{"formula": "tetragonal Ba2Nb5O9", "sg": "No. 123", "xc": "r²SCAN", "density [g/cm³]": 6.85, "energy above competing phases [meV/atom]": -11, "cohesive energy [eV/atom]": 6.66, "states at Fermi level [per eV per atom]": 0.14}
{"formula": "orthorhombic tetraindium tritelluride", "sg": "No. 58", "xc": "r2SCAN+rVV10", "density [g/cm³]": 6.22, "energy above competing phases [meV/atom]": -1, "cohesive energy [eV/atom]": 2.96}
{"formula": "MnTiO3", "sg": "Pnma", "xc": "r²SCAN", "density [g/cm³]": 4.90, "energy above competing phases [meV/atom]": 58, "cohesive energy [eV/atom]": 6.06, "expt.": "MnTiO3 (ilmenite, R-3): density 4.603 g/cm³ (X-ray)"}
{"formula": "LiBO2", "sg": "I-42d", "xc": "r²SCAN", "density [g/cm³]": 2.90, "energy above competing phases [meV/atom]": -25, "cohesive energy [eV/atom]": 5.92, "expt.": "LiBO2 (P21/c): density 2.18 g/cm³"}
{"formula": "AgGa(SeO4)2", "sg": "R-3", "xc": "r2SCAN+rVV10", "density [g/cm³]": 5.29, "energy above competing phases [meV/atom]": 16, "cohesive energy [eV/atom]": 3.79}
{"formula": "KSmO2", "sg": "R-3m", "xc": "r²SCAN", "density [g/cm³]": 5.39, "energy above competing phases [meV/atom]": -129, "expt.": "density 5.45 g/cm³ (α-NaFeO2 type, X-ray density)"}
{"formula": "orthorhombic Ga5Hf3", "sg": "No. 63", "xc": "r²SCAN", "density [g/cm³]": 10.69, "energy above competing phases [meV/atom]": 16, "cohesive energy [eV/atom]": 4.71, "states at Fermi level [per eV per atom]": 0.34}
{"formula": "orthorhombic B2BaSe4", "sg": "No. 66", "xc": "r2SCAN+rVV10", "density [g/cm³]": 4.63, "energy above competing phases [meV/atom]": 16, "cohesive energy [eV/atom]": 4.51}
{"formula": "tetragonal Li2SnTe4Zn", "sg": "No. 121", "xc": "r2SCAN+rVV10", "density [g/cm³]": 4.81, "energy above competing phases [meV/atom]": 17, "cohesive energy [eV/atom]": 2.93}
{"formula": "cubic CePtSb", "sg": "No. 216", "xc": "r²SCAN", "density [g/cm³]": 9.82, "energy above competing phases [meV/atom]": -63, "cohesive energy [eV/atom]": 5.33}
{"formula": "orthorhombic B4Mo3Ti", "sg": "No. 38", "xc": "r²SCAN", "density [g/cm³]": 7.67, "energy above competing phases [meV/atom]": 5, "cohesive energy [eV/atom]": 6.48, "states at Fermi level [per eV per atom]": 0.45}
{"formula": "monoclinic N2OZr2", "sg": "No. 12", "xc": "r²SCAN", "density [g/cm³]": 6.18, "energy above competing phases [meV/atom]": 58, "cohesive energy [eV/atom]": 7.11}
{"formula": "Ba2Ir5B4", "sg": "Fmmm", "xc": "r²SCAN", "density [g/cm³]": 12.71, "energy above competing phases [meV/atom]": 11, "cohesive energy [eV/atom]": 6.40, "states at Fermi level [per eV per atom]": 0.36}
{"formula": "rhombohedral La3O6Sc", "sg": "No. 148", "xc": "r²SCAN", "density [g/cm³]": 5.62, "energy above competing phases [meV/atom]": 43, "cohesive energy [eV/atom]": 6.99}
{"formula": "L21 Co2MnSn", "xc": "PBEsol", "density [g/cm³]": 9.43, "energy above competing phases [meV/atom]": 26, "states at Fermi level [per eV per atom]": 0.32}
{"formula": "Dy2Mo2O7", "sg": "Fd-3m", "xc": "r²SCAN", "density [g/cm³]": 7.75, "energy above competing phases [meV/atom]": 55, "states at Fermi level [per eV per atom]": 0.23}
{"formula": "trigonal FeInMn7Nb3", "sg": "No. 156", "xc": "r²SCAN", "density [g/cm³]": 8.00, "energy above competing phases [meV/atom]": 43, "cohesive energy [eV/atom]": 4.09, "states at Fermi level [per eV per atom]": 0.79}
{"formula": "O3-NaO2Sc", "xc": "revTPSS", "density [g/cm³]": 3.51}
{"formula": "orthorhombic O13Sb6", "sg": "No. 44", "xc": "r2SCAN+rVV10", "density [g/cm³]": 5.74, "energy above competing phases [meV/atom]": 76, "cohesive energy [eV/atom]": 4.30}
{"formula": "tetragonal Cu4S3Tl", "sg": "No. 123", "xc": "r²SCAN", "density [g/cm³]": 6.58, "energy above competing phases [meV/atom]": 6, "cohesive energy [eV/atom]": 3.62, "states at Fermi level [per eV per atom]": 0.45}
{"formula": "tetragonal Hf3O10Sr4", "sg": "No. 139", "xc": "r²SCAN", "density [g/cm³]": 7.05, "energy above competing phases [meV/atom]": 30, "cohesive energy [eV/atom]": 6.76}
{"formula": "Li2SiO3", "sg": "Cmc21", "xc": "r²SCAN", "density [g/cm³]": 2.55, "energy above competing phases [meV/atom]": -42, "cohesive energy [eV/atom]": 5.44, "expt.": "density 2.48 g/cm³"}
{"formula": "trigonal C3Nb2Zr", "sg": "No. 164", "xc": "r²SCAN", "density [g/cm³]": 7.34, "energy above competing phases [meV/atom]": 5, "cohesive energy [eV/atom]": 7.68, "states at Fermi level [per eV per atom]": 0.27}
{"formula": "MgCrAs", "sg": "Amm2", "xc": "r²SCAN", "density [g/cm³]": 4.79, "energy above competing phases [meV/atom]": 132, "cohesive energy [eV/atom]": 3.09, "states at Fermi level [per eV per atom]": 0.01}